DFT results

K₂Hf₃O₆(O₂) [P2₁/m], (100) surface plane / r2SCAN meta-GGA / surface energy: 0.28 J/m2
Hf2Ni2Sn [P42/mnm], (101) surface, another cut, no spin / r2SCAN meta-GGA / surface energy: 1.81 J/m2
BaSbO3 [Fm-3m], (110) surface / r2SCAN meta-GGA / surface energy: 0.53 J/m2
Ca₃GeCl₃(310) [Pm3̄m] / r2SCAN+rVV10 / surface energy: 0.54 J/m2
TiMnCo₄Zn₂(111) [P4/mmm] / DFT (PBEsol) / surface energy: 2.63 J/m2
Nb₃Mo₄(022̄1) [R3̄m] / r2SCAN meta-GGA / surface energy: 3.16 J/m2
Zn(OH)2·H2O [P31c], (10-10) surface / r2SCAN meta-GGA / surface energy: 0.28 J/m2
NbS2 [C2/m], (20-1) surface / r2SCAN+rVV10 / surface energy: 0.21 J/m2